isolated neutral Cl–Sn atom pair, lowest electronic state found, head-on collision, by centre-of-mass energy
functional: scalar-relativistic PBE0
remark: not checked against measurements
closest-approach distance at 1 eV: 1.794 Å
closest-approach distance at 3 eV: 1.727 Å
closest-approach distance at 10 eV: 1.579 Å
closest-approach distance at 30 eV: 1.368 Å
closest-approach distance at 100 eV: 1.076 Å
closest-approach distance at 300 eV: 0.819 Å

amorphous In-Ga-Zn-O (In:Ga:Zn = 2:3:1), O atom (bonded to 1 In and 2 Ga; 2.40 Å from the defect) at an O vacancy holding two H (charge 0; as two H on metals; the missing O was bonded to 2 In, 1 Ga and 1 Zn; nearest metals In at 1.8 Å, Ga at 2.1 Å, Zn at 2.4 Å, In at 2.4 Å and In at 3.4 Å)
functional: DFT (r2SCAN)
remark: not checked against measurements; a learned potential made the glass; with the core hole its sign may differ
initial-state ΔBE(O 1s) vs. the O mean in the defect-free film: 0.18 eV
initial-state O 1s core-level shift (CLS) from the same atom's binding energy in the pristine structure: 0.01 eV

Hf(N(CH3)2)2N adsorbed on Hf/N-terminated HfN(100)
functional: rev-vdW-DF2
remark: this method missed its lab check
formation energy relative to Hf(s), CH4(g), NH3(g) and H2(g): -0.07 eV

V_O in low-density a-InGaZnO4 (5.24 g/cm³)
functional: HSE06 (relaxed in HSE06)
remark: a learned potential made the glass; not checked against measurements; the RPA puts such levels lower in energy
transition energy E(+2/0), standard deviation over sites: 0.34 eV
standard deviation among sites of the charge-state transition level (+2/0), after any energetically downhill hop in either charge state: 0.20 eV
σ of ε(+2/0) over sites, both charges on the same site: 0.34 eV

dried amorphous SiO2, with strained, exposed Si and 1.4 free OH per nm², C atom (in C5H7O2; bonded to H and 2 C) of reacted acetylacetone (enol) (split into C5H7O2 (on Si) and H (on O)), coverage 0.69 per nm²
functional: r2SCAN+rVV10
remark: one small patch, and a learned potential made the glass; the surface is metastable, as it has a lower form; other products may be lower
bond distance R(C–H): 1.08 Å
smallest bond length d(C–C): 1.38 Å
longest C–C bond length: 1.41 Å
Δz above the uppermost heavy atom of the adsorbate-free surface: 0.9 Å

interstitial F at the metastable form of the coincidence interface of Al-terminated θ-CuAl2(001) with N-terminated WC-type TaN(0001), most stable site, one solute atom per 1.08 nm², matched at 3:15 surface cells, rotated by 15°, TaN strained by 0.1% and -3.7%
functional: DFT (r2SCAN)
remark: an idealized interface, with no sites tried inside the TaN; the clean interface may be only metastable; a lower structure may exist
shortest F–Al interatomic distance involving the solute: 1.85 Å
shortest F–Cu interatomic distance involving the solute: 2.14 Å
net Bader charge of the F solute: -0.96 e
atomic volume of the F solute (Voronoi): 14.2 Å3

product complex for the gas-phase ligand-exchange reaction MoCl5 + SiH(CH3)3 → MoHCl4 + SiCl(CH3)3, doublet
functional: PW6B95-D3(BJ)//ωB97X-D3(BJ)
remark: not checked against measurements
enthalpy minus the summed enthalpies of the isolated reactants, all at 298 K: -82.0 kJ mol⁻¹

adsorbed W(CO)6 on a fluorinated monoclinic HfO2 (-111) surface carrying 18.3 F atoms per nm², coverage 0.76 per nm², intact
functional: r2SCAN+rVV10
remark: the surface is metastable, as it has a lower form; a bond of the surface opens
shortest O-Hf bond length between adsorbate and surface: 2.43 Å
largest adsorption-induced change in W-C bond length: -0.059 Å
largest adsorption-induced change in C-O bond length: 0.024 Å

surface reaction MoO(CH3)Cl_ads → Mo(CH3)Cl_ads + O_ads on single-crystal Mo(110)
functional: RPBE//rev-vdW-DF2
remark: this method puts whole depositions too far uphill
reaction energy with each species adsorbed separately: -0.94 eV

clean (100) surface of TiN, reaction [C4H7O]* + Ru(dmbd)(CO)3 → [C4H7O]Ru(dmbd)(CO)2* + CO (Ru(dmbd)(CO)3 = tricarbonyl(2,3-dimethylbutadiene)ruthenium) at a full inhibitor layer of butanal (bound by butanal → C4H7O* + ½ H2; 5.6 per nm²), 1.78 nm² cell, gas at 10 Pa
functional: transition-state theory on optB88-vdW//r2SCAN+rVV10
remark: not checked against measurements; a spectator ligand has slipped on or left its metal; with estimated vibrations
E_a(from adsorbed state, 250 °C) in the Arrhenius rate law: 3.01 eV
log10 of the forward rate constant from the adsorbed state (s⁻¹) at 250 °C: -17.9
log10 of the rate constant of the reverse reaction in s⁻¹ at 250 °C: 12.5
log10 of the reactive sticking probability at 250 °C: -29.1

Ge-Si bond breaking by HF(aq) in SiGe modeled as a GeH(GeH3)2-SiH3 cluster, 3 further explicit waters, etchant at 1 mol/L, direct path with no adduct
functional: r2SCAN-D4/SMD//B3LYP-D4
remark: this method missed its lab check; the change with temperature is unreliable; ωB97M-V's barriers for Ge and SiGe are far above those from measured etch rates
per-bond log10 TST rate (rate in s⁻¹) for 1 M etchant at T = 80 °C: -16.4

Cu(111) (clean surface), reaction Ru(EtCp)2 → C14H17Ru* + H* (by C-H scission; Ru(EtCp)2 = bis(ethylcyclopentadienyl)ruthenium) at a full inhibitor layer of pivalic acid (bound by tBuCOOH → C5H9O2* + ½ H2; 3.4 per nm²), 1.48 nm² cell, gas at 10 Pa
functional: transition-state theory on rev-vdW-DF2//r2SCAN+rVV10
remark: not checked against measurements; an unconfirmed saddle; assumes that the H is carried off; the inhibitors move aside, over an unknown barrier; with estimated vibrations
log10 of the net turnover frequency in s⁻¹ at 150 °C, neglecting competing reactions: -21.9
log10 of the net turnover frequency in s⁻¹ at 250 °C, neglecting competing reactions: -17.8
log10 of the net turnover frequency in s⁻¹ at 350 °C, neglecting competing reactions: -15.0

ZrFCl⁻(g) → ZrCl⁻(g) + F(g)
functional: ωB97M-V//ωB97X-D3(BJ)
remark: not checked against measurements; a ground state's spin is unsure
dissociation energy at 0 K: 7.05 eV

Ru(C6H6)/Ru(10-11)
functional: optB88-vdW//rev-vdW-DF2
remark: the same calculation in rev-vdW-DF2 missed its lab check
ΔE_f (vs. Ru(s), CH4(g), H2(g)): 5.03 eV

zinc-blende Si0.5Ge0.5 (space group F-43m), Se replacing Si (SeSi), an ordered alloy, net spin 0 μB at charge +2 and 1 μB at charge +1
functional: hybrid DFT (HSE06)
generalised configuration coordinate offset ΔQ between the +2 and +1 charge states: 0.61 amu^½ Å
max. atomic displacement, +2/+1: 0.02 Å

adatom of S on free-standing monolayer MoS2 (2H) under 2% biaxial compression
functional: r2SCAN+rVV10
remark: not checked against measurements
neutral-defect formation energy with μ_S from α-S: 1.06 eV
energy of formation when neutral, molybdenum-rich environment: 2.43 eV
energy of formation when neutral, sulfur-rich environment: 1.06 eV